Compound  Symmetry  Case  Theory  Remark  Result
α-cristobalite SiO2(101) with 4.9 single silanols per nm²  -  Hf atom (in C10H12HfLaO3; bonded to 3 O, and to 2 O of the surface) of the adsorbed product of the step Hf-O-H* + LaCp3 → Hf-O-La(C5H5)2* + CpH (earlier: HfCl4 binds at O-H and loses Cl as HCl, then H2O replaces the grafted group's Cl with OH, releasing HCl (three times)), coverage 0.61 per nm²  r²SCAN on r²SCAN+rVV10 geometries  the product may have lower forms  Hf Bader charge (ground state) 2.59 e
a-InGaZnO$_4$ (cooling rate 3 K/ps)  -  In atom (bonded to 6 O at 2.17 to 2.45 Å), sample 8, generated by quenching, no defect introduced  r²SCAN with semicore states  such values missed their lab check, which had only other elements; a learned potential made the glass  ¹¹⁵In nuclear quadrupole coupling constant (C_Q) -159 MHz
the reaction Ru(EtCp)(dmpd)* → Ru(EtCp)* + dmpd* on Ru(0001) precovered with 7.5 O per nm²  -  1.59 nm² cell, dmpd: 2,4-dimethylpentadienyl  harmonic transition-state theory on rev-vdW-DF2  this method missed its lab check on clean surfaces' barriers; the path may rise further; only an estimate, as no saddle converged; may be too fast, as any rise to the separated fragments isn't counted  log10 k$_f$(200 °C) in s⁻¹ -10.2; log10 k$_f$(300 °C) in s⁻¹ -5.9; log10 k$_f$(400 °C) in s⁻¹ -2.8; log10 of the unblocked reaction probability per gas-surface encounter at 300 °C (no blocking by the layer) -11.7
HfO$_2$  Pca2$_1$  complex of substitutional C on the O site and substitutional Ti on the Hf site (CO–TiHf), lowest formation energy configuration for each q  r2SCAN meta-GGA  not checked against measurements  charge-state -2 relaxation volume, Fermi level pinned to the valence band edge 4.3 Å3; ΔV$_{rel}$ (q = -2, E$_F$ = E$_C$) 0.7 Å3; dE_f/dε_∥ ((001) biaxial strain, tension positive, charge state -2, E$_F$ = E$_{VBM}$) -49 meV/%; strain derivative of the defect formation energy under uniaxial tension along [100], charge state -2, Fermi level at the VBM 14 meV/%
clean Mo(110)  -  ordered monolayer of the carboxylic acid C19H38O2 (R-COOH → RCOO* + ½ H2, R = octadecyl), 3.58 × 10¹⁴ molecules/cm², 1 per cell  rev-vdW-DF2  this kind of calculation missed its lab check; such tilts were far too large; a carboxylate has bent over, and binds through its carbon too  chain tilt with respect to the substrate normal 53 °
CoCl2(10-14)  -  reaction Co* + Cl* + CH4(g) → Co(CH3)* + HCl(g) at a top Co atom (originally bonded to 5 Cl), 1.49 nm² cell  ωB97M-V//r²SCAN+rVV10  not checked against measurements; another spin state is close in energy  energy of reaction for ligand uptake 2.52 eV
Si(100)-(2×1), with one F on each dimer atom  -  C atom (in CH3; bonded to 3 H, and to Si of the surface) of reacted AlMe2Cl (split into CH3AlClF (with F from the slab, on F) and CH3 (on Si)), coverage 0.85 per nm²  PBEsol ΔSCF on r²SCAN+rVV10 geometries  not checked against measurements; other products may be lower  chemical shift of the carbon 1s binding energy relative to carbon bound to 3 H and Al in vapour-phase dimethylaluminium chloride -0.05 eV
the reaction RuCl(CO)* → RuCl* + CO* on Ru/Si-terminated CsCl-type RuSi(110)  -  -  harmonic transition-state theory on rev-vdW-DF2  this method missed its lab check on barriers  log10 k$_f$(200 °C) in s⁻¹ 4.0; log10 k$_f$(300 °C) in s⁻¹ 5.4; log10 k$_f$(400 °C) in s⁻¹ 6.4; log10 of the site-normalized backward rate constant in s⁻¹ at unit coverages, 300 °C 7.3
4H-SiC  P63mc  interstitial B, net spin 0 μB at charge +3 and 1 μB at charge +2, in a metastable form at charge +3  HSE06 hybrid DFT  -  generalised configuration coordinate offset ΔQ between the +3 and +2 charge states 0.81 amu^½ Å; largest atomic displacement between the +3 and +2 charge states 0.13 Å
clean Cu(111)  -  reaction HfCp(NMe2)3 → C11H22HfN3* + H* (by C-H scission; HfCp(NMe2)3 = (cyclopentadienyl)tris(dimethylamido)hafnium) at a full inhibitor layer of 1-octanethiol (bound by OctSH → C8H17S* + ½ H2; 6.1 per nm²), less one molecule per cell,, in-plane cell area 1.48 nm²  r²SCAN+rVV10  not checked against measurements; a lower path may exist; a surface atom is drawn up, over an unknown barrier; from a constrained structure, not a true saddle  E$_{TS}$ − E(separated reactants) 5.39 eV; transition-state energy relative to the adsorbed state 5.96 eV; change in transition-state energy due to the inhibitor (inhibited − uninhibited, most favorable site on each) 6.04 eV
WSi2  I4/mmm  Ag migration by the vacancy mechanism, on Si's site, paired with a vacancy of Si  optB86b-vdW on r²SCAN geometries  the same calculation in r2SCAN missed its lab check; may not be converged with the cell's size  activation energy for diffusion with a frozen-in vacancy concentration 0.84 eV
Cu on Ti's site in amorphous Ti47N33O20  -  mean over sites  PBEsol on r²SCAN geometries  not checked against measurements; a learned potential made the glass  formation energy of the substitutional atom, bulk Cu and Ti references 3.61 eV
non-crystalline In$_2$O$_3$  -  In atom (bonded to 6 O at 2.04 to 2.34 Å), sample 3, generated by quenching, no defect introduced  HSE06 on r²SCAN geometries  such values missed their lab check, which had only other elements; a learned potential made the glass  ¹¹⁵In nuclear quadrupole coupling constant (C_Q) -250 MHz